First-principles data

| formula | case | functional | remark | adsorption energy E_ads (negative = exothermic) [eV] |
|---|---|---|---|---|
| AlMe2(OiPr) adsorbed on hydroxylated monoclinic HfO2(-111), with 2.3 terminal OH and 2.3 bridging OH per nm² | coverage 0.76 per nm², intact | HSE06-D3//r²SCAN+rVV10 | not checked against measurements; counts from the monomer, though the vapour can be largely dimers | -3.32 |
| Zr(NMe2)4 adsorbed on Si0.5Ge0.5(100), with OH on each dimer's Si and H on its Ge, on alternate sides of the row | intact molecule, surface coverage 0.82 nm^-2 | ωB97M-V//r²SCAN+rVV10 | not checked against measurements; one random arrangement of the alloy; at best metastable, as a reacted form is lower in r2SCAN+rVV10 | -1.38 |